DFT results

r2SCAN meta-GGA predicts that AcCoN3 (C2/m) has a hole band mass in a direction inclined at 2° to [100] of 1.1 mₑ, a hole effective mass along the b axis of 15 mₑ and a m* of holes at 2° from the normal to (001) of 18 mₑ.
HSE06 hybrid DFT predicts that AgCuAs2Se4 (Fmm2) has a theoretical energy band gap of 0.00 eV.
r2SCAN meta-GGA gives Ni8RuRh2 (C2/m) a number of electrons in occupied 3d states per Ni atom of 8.8, a mean energy of the filled nickel 3d states measured from the Fermi level of -2.24 eV, a number of electrons in occupied 4d states per Ru atom of 7.3, a mean energy of the filled ruthenium 4d states measured from the Fermi level of -3.04 eV, a number of electrons in occupied 4d states per Rh atom of 8.3 and a mean energy of the filled rhodium 4d states measured from the Fermi level of -3.12 eV.
r2SCAN meta-GGA gives InSbO3 (R3m) an electron density-of-states effective mass of 0.48 mₑ, an effective DOS Nc (T = 300 K) of 8.5e+18 cm⁻³, an energy offset of the second conduction band from the first of 1.70 eV, a hole effective mass of 2.2 mₑ, a hole density-of-states effective mass of 7.3 mₑ and an effective density of states at the valence band edge at room temperature of 4.9e+20 cm⁻³.